First-principles data

FePdAs (P4/nmm) by rVV10 => shear sound speed (polycrystalline) 1.800 km/s, ΘD (elastic) 248.3 K
Sc2Al3BN6 (R3), +3% (0001) biaxial strain by r2SCAN => theoretical direct gap Eg,dir 3.559 eV
CePtSi (P63/mmc) by vdW-DF2 => ΔHf -1.06 eV/atom
CaLaCo4Ge4 (P4/mmm) by HSE03 => average volume per atom 16.4 Å^3/atom
Zr3Ni4Si3Ge (Imm2), -2% (001) biaxial strain by optB86b-vdW => average DOS within approximately ±0.4 eV of the Fermi level 0.404 states/eV per atom
AuAlTeSe (P4mm) by SevenNet-l3i5 (machine-learned potential) => ΔHf -0.20 eV/atom
BaCoC2O6 (R-3m), AFM stacking of FM (10-11) layers by HSE06 => magnetic moment 0.00 μ_B/atom
TaSbO5 (Pmc21) by TPSS => electron band mass 0.51 m0
K3Tl3H4F2 (C2), lattice fixed to that of Cs3K3H4F2 by LDA (remark: doubtful) => hole effective mass (harmonic mean over directions) 0.578 m0
HfPdCoGa (F-43m) by RPA@PBEsol (remark: doubtful: it includes the strain energy of another functional's geometry) => ΔHf -0.54 eV/atom
RbCrVCl6 (P-31m) by PET-OMat-S (machine-learned potential) => average volume per atom 28.9 Å^3/atom
ordered Mg0.5Zn1.5SnO3 (P4mm) by rev-vdW-DF2 => electron band mass 0.30 m0